Simulation summary

crystal, symmetry, method, volume per atom [A^3/atom]
Tl3Mo4O12, R-3, r²SCAN+U, 18.3